Simulation summary

- Au₂ZnF₈ (C2/m): rVV10 (remark: doubtful) hole effective mass (harmonic mean over directions) 3.393 m_e
- Be₂Cd₃SeTe₄ (I-4m2): r2SCAN+rVV10 hole effective mass (harmonic mean over directions) 0.276 m_e